Computed values

Calculations on ZrPtPdIn [F-43m] with r2SCAN-L yield a density of states within about 0.4 eV of the Fermi level of 0.576 states/eV per atom.
With GGA-PBEsol, we obtain for ZrTi4Fe5 [P4/mmm] an elastic constant C33 of 375.1 GPa, an elastic constant C44 of 66.70 GPa, a Poisson's ratio (Hill average) of 0.308, a longitudinal speed of sound in a polycrystal of 6.664 km/s, a transverse speed of sound in a polycrystal of 3.510 km/s and an elastic Debye temperature of 497.4 K.
Calculations on MgHgSe2 [Cm] with GGA-PBEsol yield a volume of 27.5 Å³ per atom.
With r²SCAN, we obtain for the (001) KGaSe2 surface [C2/c] (21.4 Å film) an ionization potential of 5.59 eV.